Simulation summary

triclinic Mg6Ni (#2), (1-20) facet, without spin polarization by r²SCAN → work function Φ 3.82 eV
monoclinic Ca2Pt2Ge (#15), (110) facet by LDA → work function Φ 2.69 eV
hexagonal Sc2Tc3Fe (#194) by r²SCAN → E_form -0.28 eV per atom
orthorhombic Mg2HgS3 (#36) by r²SCAN → self-trapped hole (STH) binding energy 0.20 eV, single-particle level of the hole polaron measured from the VBM 1.16 eV